r2SCAN meta-GGA gives the (011) face of Y-211 (Y211) (on: cation) a CO adsorption energy at a metal or metalloid cation site of -0.87 eV.
r2SCAN+U gives the (110) face of Mo2O6Ta [P4_2nm, #102] a CO adsorption energy at a metal or metalloid cation site of -1.02 eV.